DFT results

Task: estimate the DFT (PBEsol) result for hexagonal Zr₃PtCu₂Zn₃ (No. 189).
Answer: mean atomic volume 16.1 Å3/atom

Q: What does DFT-LDA give for SbI3Br2Cl6 (P-1) (at 6 GPa)?
A: The frequency of the lowest Γ-point optical mode (negative values denote imaginary frequencies) is 62.75 1/cm.

Q: What does GAM give for HfPtCuZn (F-43m) (on the lattice of TaPtCuZn)?
A: The D(E) averaged from about 0.2 eV below to about 0.2 eV above E_F is 0.557 states/eV per atom and the average Fermi velocity is 4.542 10⁵ m/s.

Q: What does DFT (r2SCAN) give for hexagonal AlTi₅ (No. 187) (under 10 GPa)?
A: The D(E) averaged from about 0.2 eV below to about 0.2 eV above E_F is 0.785 states/eV per atom.

Q: What does PBEsol+U+SOC give for rhombohedral nickel metasilicate (No. 148) (uniaxially strained by -2.25% along [0001], zero transverse strain)?
A: The net magnetic moment μ is 0.40 Bohr magnetons per atom.

Q: What does HISS give for HfMoSe2Te2 (P-3m1) (on the lattice of HfZrSe2Te2)?
A: The calculated lowest direct band-gap energy E_dir is 0.788 eV.

Q: What does hybrid DFT (HSE06) give for tetragonal MgBe₄SSe₄ (No. 119)?
A: The frequency of the lowest Γ-point optical mode (negative values denote imaginary frequencies) is 64.48 1/cm.

Task: estimate the hybrid DFT (HSE06) result for tetragonal NaCl₂ (No. 139).
Answer: frequency of the lowest Γ-point optical mode (negative values denote imaginary frequencies) 30.38 1/cm

Task: estimate the HSE12s result for monoclinic GaAl₃As₂PSb (No. 8).
Answer: calculated lowest direct band-gap energy E_dir 1.192 eV

Task: estimate the PET-OMAD-S (machine-learned potential) result for CsCd4As3 (P4/mmm).
Answer: frequency of the lowest Γ-point optical mode (negative values denote imaginary frequencies) 38.36 1/cm

Task: estimate the DFT (PBEsol) result for monoclinic Pd₁₀ZnIn (No. 12).
Answer: mean atomic volume 14.8 Å3/atom

Q: What does SevenNet-l3i5 (machine-learned potential) give for tetragonal SrHgF₄ (No. 129) (SL with (m, n) = (2, 2))?
A: The G_Hill is 10.31 GPa, the Young's modulus (Voigt–Reuss–Hill average) is 29.73 GPa and the Poisson's ratio from the Hill-averaged bulk and shear moduli is 0.442.

Task: estimate the DFT (r2SCAN) result for tetragonal Hf₃Si₂ (No. 127) (-0.5% (001) biaxial strain).
Answer: D(E) averaged from about 0.2 eV below to about 0.2 eV above E_F 0.617 states/eV per atom, strain energy E_s 0.832 meV atom⁻¹ and average of the two in-plane principal stresses (tension taken as positive) -1.543 GPa

Q: What does DFT (r2SCAN) give for tetragonal MgZr₄Ag (No. 123)?
A: The phonon-limited basal-plane resistivity at room temperature is 56.75 μΩ-cm, the phonon-induced electrical resistivity in the c direction at room temperature is 48.40 μΩ-cm and the electron mean free path (EMFP) at room temperature is 4.192 nm.

Q: What does DFT (PBEsol) give for BaCd2AgSi (I4mm)?
A: The frequency of the lowest Γ-point optical mode (negative values denote imaginary frequencies) is 76.95 1/cm, the phonon-limited basal-plane resistivity at room temperature is 20.05 μΩ-cm, the phonon-induced electrical resistivity in the c direction at room temperature is 13.80 μΩ-cm, the electron-phonon mass enhancement parameter λ is 0.306 and the electron mean free path (EMFP) at room temperature is 10.41 nm.

Q: What does DFT (r2SCAN) give for orthorhombic AlCoIrNi (No. 47)?
A: The net magnetic moment μ is 0.58 Bohr magnetons per atom.

Q: What does DFT (PBEsol) give for monoclinic Y₄SiGe₃O₁₄ (No. 6)?
A: The G_Hill is 51.89 GPa, the Young's modulus (Voigt–Reuss–Hill average) is 132.9 GPa, the maximum phonon frequency at Γ (simulation cell) is 944.6 1/cm, the E_mix (ref. Y₂Si₂O₇ and Y₂Ge₂O₇, both P21/m) is 1.756 meV atom⁻¹, the Poisson's ratio from the Hill-averaged bulk and shear moduli is 0.281 and the polycrystalline longitudinal sound velocity is 6.040 km s⁻¹.

Task: estimate the DFT (PBEsol) result for trigonal CdHgMg₄S₆ (No. 156).
Answer: hole effective mass (harmonic mean over directions) 0.435 m0, G_Hill 17.08 GPa, Young's modulus (Voigt–Reuss–Hill average) 46.68 GPa, c11 83.54 GPa and c12 50.52 GPa

Q: What does rVV10 give for monoclinic Se₂S (No. 5) (+0.5% (010) biaxial strain) (remark: doubtful: it relaxed to a cell whose proportions differ from the given one's by over 8%; without LO-TO splitting)?
A: The top zone-centre optical mode is 284 1/cm.

Task: estimate the PET-MAD-S 1.6+D3(BJ) (machine-learned potential) result for rhombohedral FrKCl₂ (No. 166).
Answer: formation energy from the elements -2.22 eV/atom

Task: estimate the r²SCAN+D3(BJ) result for cubic Mg₂SiS₄ (No. 227).
Answer: formation energy from the elements -1.29 eV/atom

Q: What does B1WC give for rhombohedral ScLiTe₂ (No. 160)?
A: The calculated lowest direct band-gap energy E_dir is 2.072 eV.

Q: What does SevenNet-l3i5 (machine-learned potential) give for rhombohedral RbMg₂BO₃Br₂ (No. 155)?
A: The G_Hill is 10.32 GPa, the Young's modulus (Voigt–Reuss–Hill average) is 26.55 GPa, the c11 is 69.76 GPa, the c12 is 26.11 GPa, the c13 is 11.03 GPa and the c33 is 13.80 GPa.

Q: What does DFT (PBEsol) give for HfZr2TiN4 (Pmmm) (remark: without LO-TO splitting)?
A: The top zone-centre optical mode is 592 1/cm.